{"compound": "baddeleyite (ZrO₂)", "system": "V_O center, on the O site with 3 Zr neighbours at a mean 2.09 Å, net spin 1 μB at charge +1 and 0 μB at charge 0, in a metastable form at charge 0", "method": "HISS", "remark": "such barriers missed their lab check, and real ones can be far lower", "classical capture barrier from the configuration-coordinate curves (electron capture at charge +1) [eV]": 0.06, "Marcus capture barrier (electron capture at charge +1) [eV]": 0.04}